amorphous indium gallium zinc oxide with an atomic ratio of In:Ga:Zn = 1:1:2, O atom (bonded to 1 In and 3 Zn; 3.33 Å from the defect) at an O vacancy (charge 0; the missing O was bonded to 1 In, 1 Ga and 2 Zn; nearest metals Zn at 1.6 Å, Zn at 1.7 Å, In at 2.1 Å, Ga at 2.9 Å and Ga at 3.7 Å) / r2SCAN (remark: such values missed their lab check; a learned potential made the glass; includes a lasting rearrangement of the glass) / NQCC C_Q for ¹⁷O: 2.05 MHz / electric field gradient asymmetry parameter: 0.65
underdense amorphous InGaZnO4 of density 5.24 g/cm³, O atom (bonded to 1 In, 1 Ga and 1 Zn at 1.96 to 2.03 Å), defect-free quenched configuration #2 / HSE06 on r2SCAN geometries (remark: such values missed their lab check; a learned potential made the glass) / NQCC C_Q for ¹⁷O: -3.95 MHz
gallium zinc oxide (amorphous, 1 Ga per 5 Zn), O atom (bonded to 1 Ga and 2 Zn at 1.79 to 1.98 Å), defect-free quenched configuration #2 / LAK on r2SCAN geometries (remark: such values missed their lab check; a learned potential made the glass) / NQCC C_Q for ¹⁷O: 3.71 MHz
indium gallium oxide (amorphous, 1 In per 1 Ga), O atom (bonded to 2 In and 2 Ga; 3.17 Å from the defect) at an O vacancy (charge 0; the missing O was bonded to 3 In and 1 Ga; nearest metals Ga at 1.8 Å, In at 1.8 Å, In at 2.2 Å, In at 2.5 Å and Ga at 3.3 Å) / r2SCAN (remark: such values missed their lab check; a learned potential made the glass) / NQCC C_Q for ¹⁷O: -1.94 MHz / electric field gradient asymmetry parameter: 0.81
amorphous In-Zn oxide (In:Zn = 2:1), O atom (bonded to 4 In; 3.36 Å from the defect) at an O vacancy (charge +2; the missing O was bonded to 3 In; nearest metals In at 2.2 Å, In at 2.4 Å, In at 2.6 Å, In at 3.2 Å and Zn at 3.3 Å) / HSE06 on r2SCAN geometries (remark: such values missed their lab check; a learned potential made the glass) / NQCC C_Q for ¹⁷O: 1.03 MHz
amorphous indium gallium zinc oxide with an atomic ratio of In:Ga:Zn = 1:3:2, O atom (neighbours Ga at 1.90 Å (which has 3 O), Ga at 1.91 Å (4 O), Zn at 2.17 Å (5 O), In at 2.19 Å (5 O); 2.96 Å from the defect) at an O vacancy (charge 0; the missing O was bonded to 1 In and 2 Ga; nearest metals Ga at 1.5 Å, Ga at 1.6 Å, In at 2.7 Å, Zn at 3.3 Å and In at 3.5 Å) / HSE06 on r2SCAN geometries (remark: such values missed their lab check; a learned potential made the glass; the sign means little, as η is near 1) / NQCC C_Q for ¹⁷O: -3.22 MHz / electric field gradient asymmetry parameter: 0.90
amorphous Ga2O3, O atom (bonded to 3 Ga; 2.91 Å from the defect) at an O vacancy holding one H (charge +1; as H on metal; the missing O was bonded to 3 Ga; nearest metals Ga at 1.9 Å, Ga at 2.2 Å, Ga at 2.3 Å, Ga at 3.3 Å and Ga at 3.7 Å) / LAK on r2SCAN geometries (remark: such values missed their lab check; a learned potential made the glass) / NQCC C_Q for ¹⁷O: 5.98 MHz
amorphous In-Ga-Zn oxide (In:Ga:Zn = 4:2:3), O atom (bonded to 2 In, 1 Ga and 1 Zn at 1.85 to 2.24 Å), defect-free, quenched sample 2 / r2SCAN (remark: such values missed their lab check; a learned potential made the glass; the sign means little, as η is near 1) / NQCC C_Q for ¹⁷O: -2.58 MHz / electric field gradient asymmetry parameter: 0.96
amorphous In-Ga-Zn oxide (In:Ga:Zn = 1:3:6), O atom (of a hydroxyl; neighbours Zn at 2.04 Å (which has 5 O), Zn at 2.09 Å (4 O), In at 2.15 Å (6 O); H at 1.028 Å; 1.03 Å from the defect) at interstitial H (charge +1; as a hydroxyl; nearest metals Zn at 2.5 Å, Zn at 2.7 Å, In at 2.7 Å, Zn at 2.7 Å and Ga at 2.8 Å) / r2SCAN (remark: such values missed their lab check; a learned potential made the glass; includes a lasting rearrangement of the glass; the sign means little, as η is near 1) / NQCC C_Q for ¹⁷O: 3.88 MHz / electric field gradient asymmetry parameter: 0.79
amorphous indium gallium zinc oxide with an atomic ratio of In:Ga:Zn = 1:2:1, O atom (bonded to 2 In and 1 Ga; 3.04 Å from the defect) at interstitial H (charge +1; as a hydroxyl; nearest metals Ga at 2.4 Å, In at 2.6 Å, In at 2.7 Å, In at 2.9 Å and In at 3.0 Å) / HSE06 on r2SCAN geometries (remark: such values missed their lab check; a learned potential made the glass) / NQCC C_Q for ¹⁷O: 4.29 MHz
amorphous indium gallium zinc oxide with an atomic ratio of In:Ga:Zn = 2:1:1, O atom (bonded to 1 In and 2 Ga; 2.72 Å from the defect) at an O vacancy holding one H (charge -1; as H on metal; the missing O was bonded to 3 In and 1 Zn; nearest metals Ga at 1.6 Å, In at 1.7 Å, In at 2.4 Å, Zn at 3.0 Å and In at 3.6 Å) / r2SCAN (remark: such values missed their lab check; a learned potential made the glass; metals trap two of the electrons, and in HSE06 such forms are almost never as stable as charge +1) / NQCC C_Q for ¹⁷O: 4.72 MHz / electric field gradient asymmetry parameter: 0.57
amorphous Ga-Zn oxide (Ga:Zn = 5:1), O atom (neighbours Ga at 1.80 Å (which has 4 O), Ga at 1.82 Å (5 O), Ga at 2.26 Å (5 O); 2.73 Å from the defect) at interstitial H (charge -1; as H on metal; nearest metals Ga at 1.7 Å, Ga at 2.0 Å, Ga at 2.2 Å, Ga at 2.7 Å and Ga at 2.9 Å) / r2SCAN (remark: such values missed their lab check; a learned potential made the glass; usually not the lowest form at this charge) / NQCC C_Q for ¹⁷O: 5.68 MHz / electric field gradient asymmetry parameter: 0.41